Calculated properties

rock-salt NaI(110) on monoclinic ZrSe3(001) by r2SCAN+rVV10 with HSE06 band edges -> valence offset (film less substrate) -0.348 eV, conduction offset (film less substrate) 3.17 eV
orthorhombic Ba2ZnAs2(010) on c-BN(110) by r2SCAN+rVV10 with HSE06 band edges -> valence offset (film less substrate) 4.05 eV, conduction offset (film less substrate) -0.630 eV
P-31m InSiTe3(0001) on Cmcm CaSO4(100) by r2SCAN+rVV10 with HSE06 band edges -> valence offset (film less substrate) 3.45 eV, conduction offset (film less substrate) -3.90 eV
tetragonal SrHCl(001) on tetragonal SnO2(110) by r2SCAN+rVV10 with HSE06 band edges -> valence offset (film less substrate) 1.73 eV, conduction offset (film less substrate) 3.91 eV
monoclinic Cu2SiS3(010) on rhombohedral LaAlO3(11-20) by r2SCAN+rVV10 with HSE06 band edges -> valence offset (film less substrate) 3.57 eV, conduction offset (film less substrate) 0.837 eV
P42/nmc ZrO2(001) on F-43m CuCl(100), fit 2 by r2SCAN+rVV10 with HSE06 band edges -> valence offset (film less substrate) -2.70 eV, conduction offset (film less substrate) 0.625 eV
hexagonal CaAgAs(0001) on orthorhombic MgTe2O5(010) by r2SCAN+rVV10 with HSE06 band edges -> valence offset (film less substrate) 2.90 eV
rhombohedral Bi2Te3(0001) on orthorhombic AlGaN2(100) [wurtzite (11-20)] by r2SCAN+rVV10 with HSE06 band edges -> valence offset (film less substrate) 0.828 eV, conduction offset (film less substrate) -3.30 eV
orthorhombic Ca3SiO(100) on tetragonal SnO2(110) by r2SCAN+rVV10 with HSE06 band edges -> valence offset (film less substrate) 3.52 eV, conduction offset (film less substrate) 1.22 eV
cubic ZnS(100) on cubic CaO(100) by r2SCAN+rVV10 with HSE06 band edges -> valence offset (film less substrate) 1.17 eV, conduction offset (film less substrate) -0.734 eV
monoclinic ScTaO4(010) on monoclinic MgWO4(010) by r2SCAN+rVV10 with HSE06 band edges -> valence offset (film less substrate) 0.435 eV, conduction offset (film less substrate) 1.41 eV
cubic ZnGa2O4(111) on orthorhombic InS(101) by r2SCAN+rVV10 with HSE06 band edges -> valence offset (film less substrate) -2.21 eV, conduction offset (film less substrate) 0.322 eV